DFT results

| formula | space group | system | theory | result |
|---|---|---|---|---|
| C₁₀H₁₀I₂N₂Pd | C2/m | - | HSE06 | calculated lowest direct band-gap energy E_dir 2.985 eV; direction-averaged hole mass mh (harmonic mean) 2.214 m_0 |
| indium orthovanadate-V | - | +2.4% (001) biaxial strain, out-of-plane dimension fixed | PBEsol | calculated lowest direct band-gap energy E_dir 1.595 eV |